1. rock-salt AgCl: DFT (PBE) static ε_r 15.3; vs expt.: static permittivity 11.2 (298 K)
2. ordered KBr₀.₂₅Cl₀.₇₅ in Pm3̄m: r2SCAN meta-GGA static ε_r 5.0
3. double perovskite AgCs₂SbCl₆: DFT (PBE) static ε_r 14.8
4. TiZrSr₂O₆ in I4/m: DFT (PBEsol) static ε_r 73.8
5. ordered Cs₀.₅Li₀.₅Cl in P4/nmm: DFT (PBEsol) static ε_r 7.5
6. M-TaYO₄ in C2/c: DFT (PBE) static ε_r 20.7
7. phenacite-type Ge₃N₄: DFT (PBEsol) static ε_r 10.2; vs expt.: Ge3N4 (phase not stated): static permittivity 6.5 (film)
8. ordered Cs₀.₂₅K₀.₇₅F in Pm3̄m: DFT (PBEsol) static ε_r 12.2
9. In₃Sc₃Y₂N₈ in Pmm2: DFT (PBE) (remark: doubtful) static ε_r 62.8
10. ThOSe in P4/nmm: r2SCAN meta-GGA (remark: doubtful) static ε_r 24.9
11. MoZrLi₂O₆ in R3̄: DFT-LDA static ε_r 131.6
12. ordered Ba₀.₅Sr₀.₅F₂ in R3̄m: DFT (PBE) static ε_r 8.4
13. Ga₄TeSeS₂ in Pm: DFT (PBE) (remark: doubtful) static ε_r 13.7
14. ZnMg₂Si₃N₆ in P31m: DFT (PBE) (remark: doubtful) static ε_r 9.9
15. CuAg₂NaI₄ in P4̄2m: DFT (PBE) static ε_r 6.7
16. NiRb₂F₆ in Fm3̄m: DFT (PBEsol) static ε_r 5.1